{"compound": "baddeleyite-type HfO₂", "system": "Ni interstitial (Niᵢ), total magnetic moment 0 μB for q = +2 and 1 μB for q = +1", "method": "HISS", "remark": "a lower electronic state was found; such values missed their lab check", "Franck–Condon energy EFC in final charge state +2, from the ground-state geometry of initial charge state +1 [eV]": 1.47, "dimensionless Huang–Rhys coupling constant S for the defect relaxing in charge state +2 from its charge +1 geometry": 27, "ħΩ (charge +2, +2/+1 configuration coordinate) [meV]": 49, "Franck–Condon energy EFC in final charge state +1, from the ground-state geometry of initial charge state +2 [eV]": 1.48, "dimensionless Huang–Rhys coupling constant S for the defect relaxing in charge state +1 from its charge +2 geometry": 30, "ħΩ (charge +1, +2/+1 configuration coordinate) [meV]": 44}
{"compound": "rhombohedral AlLaO₃", "system": "Co-on-Al substitution (Co_{Al}), total magnetic moment 3 μB for q = -1 and 2 μB for q = -2", "method": "hybrid DFT (HSE06)", "remark": "such values missed their lab check", "Franck–Condon energy EFC in final charge state -1, from the ground-state geometry of initial charge state -2 [eV]": 0.97, "dimensionless Huang–Rhys coupling constant S for the defect relaxing in charge state -1 from its charge -2 geometry": 24, "ħΩ (charge -1, -1/-2 configuration coordinate) [meV]": 32, "Franck–Condon energy EFC in final charge state -2, from the ground-state geometry of initial charge state -1 [eV]": 0.92, "dimensionless Huang–Rhys coupling constant S for the defect relaxing in charge state -2 from its charge -1 geometry": 23, "ħΩ (charge -2, -1/-2 configuration coordinate) [meV]": 31}
{"compound": "bixbyite In₂O₃", "system": "Te-on-O substitution (Te_{O}), total magnetic moment 1 μB for q = +1 and 0 μB for q = 0", "method": "DD-r2SCAN", "remark": "one charge is never the lowest (negative U); such values missed their lab check", "Franck–Condon energy EFC in final charge state +1, from the ground-state geometry of initial charge state 0 [eV]": 1.09, "dimensionless Huang–Rhys coupling constant S for the defect relaxing in charge state +1 from its charge 0 geometry": 59, "ħΩ (charge +1, +1/0 configuration coordinate) [meV]": 16, "Franck–Condon energy EFC in final charge state 0, from the ground-state geometry of initial charge state +1 [eV]": 1.07, "dimensionless Huang–Rhys coupling constant S for the defect relaxing in charge state 0 from its charge +1 geometry": 59, "ħΩ (charge 0, +1/0 configuration coordinate) [meV]": 15}
{"compound": "4H-SiC", "space_group": "P63mc", "system": "Si on C's site next to interstitial F, on the hexagonal site of C, net spin 0 μB at charge +1 and 1 μB at charge 0, in a metastable form at charge +1", "method": "HISS", "remark": "one charge is never the lowest (negative U); from an extrapolated curve; such values missed their lab check", "Franck–Condon energy EFC in final charge state 0, from the ground-state geometry of initial charge state +1 [eV]": 1.38}
{"compound": "beta-Ga₂O₃", "space_group": "No. 12", "system": "vacancy-N pair (Va_{Ga}–N_{O}), Ga site: 4-fold O coordination, mean distance 1.84 Å, O site: 3-fold Ga coordination, mean distance 1.87 Å, net moment 1 μB (q = +1) and 2 μB (q = 0), metastable geometry for q = +1", "method": "DFT (r2SCAN)", "remark": "it has rearranged away from the named sites; the same atoms are lower as another defect; one charge is never the lowest (negative U); from an extrapolated curve; such values missed their lab check", "Franck–Condon energy EFC in final charge state 0, from the ground-state geometry of initial charge state +1 [eV]": 3.67}
{"compound": "sinoite (Si₂N₂O)", "system": "N on the O site (N_{O}), total magnetic moment 1 μB for q = 0 and 0 μB for q = -1", "method": "DFT (r2SCAN)", "remark": "such values missed their lab check", "Franck–Condon energy EFC in final charge state 0, from the ground-state geometry of initial charge state -1 [eV]": 0.92, "dimensionless Huang–Rhys coupling constant S for the defect relaxing in charge state 0 from its charge -1 geometry": 15, "ħΩ (charge 0, 0/-1 configuration coordinate) [meV]": 51, "Franck–Condon energy EFC in final charge state -1, from the ground-state geometry of initial charge state 0 [eV]": 1.05, "dimensionless Huang–Rhys coupling constant S for the defect relaxing in charge state -1 from its charge 0 geometry": 18, "ħΩ (charge -1, 0/-1 configuration coordinate) [meV]": 50}
{"compound": "bixbyite Y₂O₃", "system": "Bi-on-Y substitution (Bi_{Y}), Y site with O coordination number 6 and average bond distance 2.28 Å, supercell moment 0 μB for charge 0, 1 μB for charge -1", "method": "DD-r2SCAN", "remark": "one charge is never the lowest (negative U); such values missed their lab check", "Franck–Condon energy EFC in final charge state 0, from the ground-state geometry of initial charge state -1 [eV]": 1.43, "dimensionless Huang–Rhys coupling constant S for the defect relaxing in charge state 0 from its charge -1 geometry": 58, "ħΩ (charge 0, 0/-1 configuration coordinate) [meV]": 21, "Franck–Condon energy EFC in final charge state -1, from the ground-state geometry of initial charge state 0 [eV]": 1.19, "dimensionless Huang–Rhys coupling constant S for the defect relaxing in charge state -1 from its charge 0 geometry": 53, "ħΩ (charge -1, 0/-1 configuration coordinate) [meV]": 18}
{"compound": "ZnGaInO₄", "space_group": "No. 10", "system": "Si-N pair (Si_{Ga}–N_{O}), cations ordered, O site, first shell of 2 Ga + 2 Zn with mean distance 2.03 Å, m_tot = 0 μB at q = +2 and 1 μB at q = +1, metastable (not lowest-energy) state at q = +2", "method": "hybrid DFT (HSE06)", "remark": "a lower electronic state was found; such values missed their lab check", "Franck–Condon energy EFC in final charge state +2, from the ground-state geometry of initial charge state +1 [eV]": 1.22}
{"compound": "α-Al₂O₃", "system": "Mn-on-Al substitution (Mn_{Al}), total magnetic moment 4 μB for q = 0 and 5 μB for q = -1", "method": "DD-r2SCAN", "remark": "such values missed their lab check", "Franck–Condon energy EFC in final charge state 0, from the ground-state geometry of initial charge state -1 [eV]": 1.70, "dimensionless Huang–Rhys coupling constant S for the defect relaxing in charge state 0 from its charge -1 geometry": 26, "ħΩ (charge 0, 0/-1 configuration coordinate) [meV]": 57, "Franck–Condon energy EFC in final charge state -1, from the ground-state geometry of initial charge state 0 [eV]": 1.78, "dimensionless Huang–Rhys coupling constant S for the defect relaxing in charge state -1 from its charge 0 geometry": 30, "ħΩ (charge -1, 0/-1 configuration coordinate) [meV]": 53}
{"compound": "ZB GaAs", "system": "vacancy-Zn pair (Va_{As}–Zn_{Ga}), total magnetic moment 1 μB for q = -1 and 0 μB for q = -2", "method": "hybrid DFT (HSE06)", "remark": "one charge is never the lowest (negative U); such values missed their lab check", "Franck–Condon energy EFC in final charge state -1, from the ground-state geometry of initial charge state -2 [eV]": 0.39, "Franck–Condon energy EFC in final charge state -2, from the ground-state geometry of initial charge state -1 [eV]": 0.48}
{"compound": "ZrHfO₄", "space_group": "No. 7", "system": "vacancy-Si pair (Va_{O}–Si_{Hf}), O site, 2 Hf + 1 Zr neighbours at a mean 2.11 Å, net moment 0 μB at charge 0 and 1 μB at charge -1, metastable form at charge 0", "method": "DFT (r2SCAN)", "remark": "such values missed their lab check", "Franck–Condon energy EFC in final charge state 0, from the ground-state geometry of initial charge state -1 [eV]": 0.97}
{"compound": "β-Si₃N₄", "space_group": "No. 176", "system": "C-C pair (C_{Si}–C_{Si}), total magnetic moment 0 μB for q = 0 and 1 μB for q = -1, metastable configuration at q = 0", "method": "HISS", "remark": "one charge is never the lowest (negative U); the pair isn't bound at some charges; such values missed their lab check", "Franck–Condon energy EFC in final charge state 0, from the ground-state geometry of initial charge state -1 [eV]": 1.06, "dimensionless Huang–Rhys coupling constant S for the defect relaxing in charge state 0 from its charge -1 geometry": 11, "ħΩ (charge 0, 0/-1 configuration coordinate) [meV]": 92, "Franck–Condon energy EFC in final charge state -1, from the ground-state geometry of initial charge state 0 [eV]": 0.95, "dimensionless Huang–Rhys coupling constant S for the defect relaxing in charge state -1 from its charge 0 geometry": 10, "ħΩ (charge -1, 0/-1 configuration coordinate) [meV]": 86}
{"compound": "c-Si", "system": "Ru interstitial (Ruᵢ), total magnetic moment 1 μB for q = +1 and 2 μB for q = 0", "method": "DFT (r2SCAN)", "remark": "one charge would lose its carrier to a band; such values missed their lab check", "Franck–Condon energy EFC in final charge state +1, from the ground-state geometry of initial charge state 0 [eV]": 0.02, "dimensionless Huang–Rhys coupling constant S for the defect relaxing in charge state +1 from its charge 0 geometry": 0.82, "ħΩ (charge +1, +1/0 configuration coordinate) [meV]": 22, "Franck–Condon energy EFC in final charge state 0, from the ground-state geometry of initial charge state +1 [eV]": 0.02, "dimensionless Huang–Rhys coupling constant S for the defect relaxing in charge state 0 from its charge +1 geometry": 0.82, "ħΩ (charge 0, +1/0 configuration coordinate) [meV]": 22}
{"compound": "anatase (TiO₂)", "system": "Mn-on-Ti substitution (Mn_{Ti}), total magnetic moment 2 μB for q = +1 and 3 μB for q = 0", "method": "hybrid DFT (HSE06)", "remark": "the same atoms are lower as another defect; the spin is unsure; may be a broken-symmetry spin state; from an extrapolated curve; such values missed their lab check", "Franck–Condon energy EFC in final charge state +1, from the ground-state geometry of initial charge state 0 [eV]": 1.18, "dimensionless Huang–Rhys coupling constant S for the defect relaxing in charge state +1 from its charge 0 geometry": 27}
{"compound": "zinc-blende SiGe", "space_group": "F-43m", "system": "vacancy of Si next to interstitial H, an ordered alloy, net spin 0 μB at charge +1 and 1 μB at charge 0", "method": "DD-r2SCAN", "remark": "such values missed their lab check", "Franck–Condon energy EFC in final charge state +1, from the ground-state geometry of initial charge state 0 [eV]": 0.10, "dimensionless Huang–Rhys coupling constant S for the defect relaxing in charge state +1 from its charge 0 geometry": 11, "ħΩ (charge +1, +1/0 configuration coordinate) [meV]": 9, "Franck–Condon energy EFC in final charge state 0, from the ground-state geometry of initial charge state +1 [eV]": 0.06, "dimensionless Huang–Rhys coupling constant S for the defect relaxing in charge state 0 from its charge +1 geometry": 6.5, "ħΩ (charge 0, +1/0 configuration coordinate) [meV]": 9}
{"compound": "wurtzite AlN", "space_group": "No. 186", "system": "As-on-N substitution (As_{N}), total magnetic moment 1 μB for q = +1 and 0 μB for q = 0", "method": "DFT (r2SCAN)", "remark": "such values missed their lab check", "Franck–Condon energy EFC in final charge state +1, from the ground-state geometry of initial charge state 0 [eV]": 0.63, "dimensionless Huang–Rhys coupling constant S for the defect relaxing in charge state +1 from its charge 0 geometry": 12, "ħΩ (charge +1, +1/0 configuration coordinate) [meV]": 40, "Franck–Condon energy EFC in final charge state 0, from the ground-state geometry of initial charge state +1 [eV]": 0.78, "dimensionless Huang–Rhys coupling constant S for the defect relaxing in charge state 0 from its charge +1 geometry": 13, "ħΩ (charge 0, +1/0 configuration coordinate) [meV]": 50}
{"compound": "cubic Sc₂O₃", "space_group": "No. 206", "system": "H interstitial (Hᵢ), total magnetic moment 1 μB for q = 0 and 0 μB for q = -1", "method": "hybrid DFT (HSE06)", "remark": "one charge is never the lowest (negative U); such values missed their lab check", "Franck–Condon energy EFC in final charge state 0, from the ground-state geometry of initial charge state -1 [eV]": 1.45, "dimensionless Huang–Rhys coupling constant S for the defect relaxing in charge state 0 from its charge -1 geometry": 31, "ħΩ (charge 0, 0/-1 configuration coordinate) [meV]": 42, "Franck–Condon energy EFC in final charge state -1, from the ground-state geometry of initial charge state 0 [eV]": 1.62, "dimensionless Huang–Rhys coupling constant S for the defect relaxing in charge state -1 from its charge 0 geometry": 33, "ħΩ (charge -1, 0/-1 configuration coordinate) [meV]": 45}
{"compound": "CuAu-ordered GaAlAs2", "space_group": "P-4m2", "system": "K on Ga's site, an ordered alloy", "method": "r2SCAN with HSE06 band edges", "remark": "unreliable, as a larger cell changes the relaxation energy greatly", "reorganisation energy λ for hole capture by a centre of charge -2 [eV]": 0.26, "average vibrational quantum for hole capture by a center of charge -2 [meV]": 17}
{"compound": "argutite (GeO₂)", "system": "vacant Ge site (Va_{Ge}), total magnetic moment 2 μB for q = -2 and 1 μB for q = -3", "method": "DD-r2SCAN", "remark": "such values missed their lab check", "Franck–Condon energy EFC in final charge state -2, from the ground-state geometry of initial charge state -3 [eV]": 1.39, "dimensionless Huang–Rhys coupling constant S for the defect relaxing in charge state -2 from its charge -3 geometry": 29, "ħΩ (charge -2, -2/-3 configuration coordinate) [meV]": 42, "Franck–Condon energy EFC in final charge state -3, from the ground-state geometry of initial charge state -2 [eV]": 1.61, "dimensionless Huang–Rhys coupling constant S for the defect relaxing in charge state -3 from its charge -2 geometry": 31, "ħΩ (charge -3, -2/-3 configuration coordinate) [meV]": 47}
{"compound": "C", "space_group": "No. 227", "system": "S–vacancy pair (Va_{C}–S_{C}), total magnetic moment 0 μB for q = 0 and 1 μB for q = -1", "method": "DD-r2SCAN", "remark": "such values missed their lab check", "Franck–Condon energy EFC in final charge state 0, from the ground-state geometry of initial charge state -1 [eV]": 0.22, "dimensionless Huang–Rhys coupling constant S for the defect relaxing in charge state 0 from its charge -1 geometry": 2.3, "ħΩ (charge 0, 0/-1 configuration coordinate) [meV]": 92, "Franck–Condon energy EFC in final charge state -1, from the ground-state geometry of initial charge state 0 [eV]": 0.22, "dimensionless Huang–Rhys coupling constant S for the defect relaxing in charge state -1 from its charge 0 geometry": 2.3, "ħΩ (charge -1, 0/-1 configuration coordinate) [meV]": 92}
{"compound": "wurtzite ZnO", "space_group": "P63mc", "system": "F on O's site next to a vacancy of Zn, net spin 2 μB at charge +1 and 1 μB at charge 0", "method": "DFT (r2SCAN)", "remark": "one charge would lose its carrier to a band; depends on the cell's size; such values missed their lab check", "Franck–Condon energy EFC in final charge state +1, from the ground-state geometry of initial charge state 0 [eV]": 0.24, "dimensionless Huang–Rhys coupling constant S for the defect relaxing in charge state +1 from its charge 0 geometry": 4.4, "ħΩ (charge +1, +1/0 configuration coordinate) [meV]": 22, "Franck–Condon energy EFC in final charge state 0, from the ground-state geometry of initial charge state +1 [eV]": 0.24, "dimensionless Huang–Rhys coupling constant S for the defect relaxing in charge state 0 from its charge +1 geometry": 4.5, "ħΩ (charge 0, +1/0 configuration coordinate) [meV]": 24}
{"compound": "wurtzite GaN", "space_group": "P63mc", "system": "B on Ga's site next to Fe on Ga's site, net spin 4 μB at charge +1 and 5 μB at charge 0", "method": "DFT (r2SCAN)", "remark": "may be a broken-symmetry spin state; from an extrapolated curve; such values missed their lab check", "Franck–Condon energy EFC in final charge state +1, from the ground-state geometry of initial charge state 0 [eV]": 0.55, "dimensionless Huang–Rhys coupling constant S for the defect relaxing in charge state +1 from its charge 0 geometry": 15}
{"compound": "rutile SnO₂", "system": "N-on-O substitution (N_{O}), total magnetic moment 2 μB for q = +3 and 1 μB for q = +2", "method": "DD-r2SCAN", "remark": "it has rearranged away from the named sites; one charge is never the lowest (negative U); such values missed their lab check", "Franck–Condon energy EFC in final charge state +3, from the ground-state geometry of initial charge state +2 [eV]": 1.55, "dimensionless Huang–Rhys coupling constant S for the defect relaxing in charge state +3 from its charge +2 geometry": 44, "ħΩ (charge +3, +3/+2 configuration coordinate) [meV]": 31, "Franck–Condon energy EFC in final charge state +2, from the ground-state geometry of initial charge state +3 [eV]": 1.72, "dimensionless Huang–Rhys coupling constant S for the defect relaxing in charge state +2 from its charge +3 geometry": 47, "ħΩ (charge +2, +3/+2 configuration coordinate) [meV]": 33}
{"compound": "monoclinic ZrO₂", "system": "Pt-on-Zr substitution (Pt_{Zr}), total magnetic moment 2 μB for q = +2 and 1 μB for q = +1", "method": "DFT (r2SCAN)", "remark": "the same atoms are lower as another defect; one charge would lose its carrier to a band; from an extrapolated curve; such values missed their lab check", "Franck–Condon energy EFC in final charge state +2, from the ground-state geometry of initial charge state +1 [eV]": 0.48, "dimensionless Huang–Rhys coupling constant S for the defect relaxing in charge state +2 from its charge +1 geometry": 9.9}
{"compound": "zinc blende CdTe", "space_group": "No. 216", "system": "Ru-on-Cd substitution (Ru_{Cd}), total magnetic moment 1 μB for q = +1 and 2 μB for q = 0, metastable configuration at q = 0", "method": "hybrid DFT (HSE06)", "remark": "such values missed their lab check", "Franck–Condon energy EFC in final charge state +1, from the ground-state geometry of initial charge state 0 [eV]": 0.28, "dimensionless Huang–Rhys coupling constant S for the defect relaxing in charge state +1 from its charge 0 geometry": 32, "ħΩ (charge +1, +1/0 configuration coordinate) [meV]": 8, "Franck–Condon energy EFC in final charge state 0, from the ground-state geometry of initial charge state +1 [eV]": 0.29, "dimensionless Huang–Rhys coupling constant S for the defect relaxing in charge state 0 from its charge +1 geometry": 32, "ħΩ (charge 0, +1/0 configuration coordinate) [meV]": 8}
{"compound": "wurtzite BeO", "system": "B-on-Be substitution (B_{Be}), total magnetic moment 0 μB for q = +1 and 1 μB for q = 0", "method": "DFT (r2SCAN)", "remark": "one charge is never the lowest (negative U); such values missed their lab check", "Franck–Condon energy EFC in final charge state +1, from the ground-state geometry of initial charge state 0 [eV]": 3.81}
{"compound": "alpha-quartz SiO2", "space_group": "P3221", "system": "Mg on Si's site next to P on Si's site, net spin 1 μB at charge -2 and 0 μB at charge -3", "method": "HISS", "remark": "one charge is never the lowest (negative U); the pair isn't bound at some charges; an unsure charge correction; such values missed their lab check", "Franck–Condon energy EFC in final charge state -2, from the ground-state geometry of initial charge state -3 [eV]": 3.12, "Franck–Condon energy EFC in final charge state -3, from the ground-state geometry of initial charge state -2 [eV]": 3.04}
{"compound": "hexagonal La₂O₃", "space_group": "No. 164", "system": "Sb-on-La substitution (Sb_{La}), total magnetic moment 0 μB for q = 0 and 1 μB for q = -1", "method": "hybrid DFT (HSE06)", "remark": "one charge is never the lowest (negative U); such values missed their lab check", "Franck–Condon energy EFC in final charge state 0, from the ground-state geometry of initial charge state -1 [eV]": 2.03, "dimensionless Huang–Rhys coupling constant S for the defect relaxing in charge state 0 from its charge -1 geometry": 72, "ħΩ (charge 0, 0/-1 configuration coordinate) [meV]": 26, "ħΩ (charge -1, 0/-1 configuration coordinate) [meV]": 18}
{"compound": "HfSiO₄", "space_group": "No. 141", "system": "N-on-O substitution (N_{O}), total magnetic moment 1 μB for q = 0 and 0 μB for q = -1", "method": "DD-r2SCAN", "remark": "such values missed their lab check", "Franck–Condon energy EFC in final charge state 0, from the ground-state geometry of initial charge state -1 [eV]": 1.33, "dimensionless Huang–Rhys coupling constant S for the defect relaxing in charge state 0 from its charge -1 geometry": 34, "ħΩ (charge 0, 0/-1 configuration coordinate) [meV]": 33, "Franck–Condon energy EFC in final charge state -1, from the ground-state geometry of initial charge state 0 [eV]": 1.32, "dimensionless Huang–Rhys coupling constant S for the defect relaxing in charge state -1 from its charge 0 geometry": 32, "ħΩ (charge -1, 0/-1 configuration coordinate) [meV]": 35}
{"compound": "alpha-Ge", "system": "Cr substitutional (Cr_{Ge})", "method": "r2SCAN with HSE06 band edges", "remark": "an unsure finite-size correction; unreliable, as a larger cell changes the relaxation energy greatly; this method missed its lab check on levels", "dFC (electron capture, initial charge state 0) [eV]": 0.16}
{"compound": "zinc blende GaP", "system": "vacant P site (Va_{P}), total magnetic moment 1 μB for q = 0 and 0 μB for q = -1", "method": "HISS", "remark": "one charge is never the lowest (negative U); such values missed their lab check", "Franck–Condon energy EFC in final charge state 0, from the ground-state geometry of initial charge state -1 [eV]": 0.68, "Franck–Condon energy EFC in final charge state -1, from the ground-state geometry of initial charge state 0 [eV]": 0.85}